When trichloro(cyclopentadienyl)hafnium adsorbed on a full inhibitor layer of bis(dimethylamino)dimethylsilane (bound by SiMe2(NMe2)2 → SiC4H12N* + C2H6N*; 1.3 per nm²) on bare W(110) (1.48 nm² cell) is calculated with rev-vdW-DF2//r2SCAN+rVV10 (remark: not checked against measurements), the molecular adsorption energy (negative if bound) is -0.48 eV.
We ran HSE06-D3(BJ)//r2SCAN+rVV10 on pivalic acid adsorbed on amorphous Si3N4 with 4.3 NH2 and 4.3 NH per nm² (1.16 nm² cell) (remark: not checked against measurements; one patch of a glass that a learned potential made; the slab has a lower form) and found that its molecular adsorption energy (negative if bound) is -1.09 eV.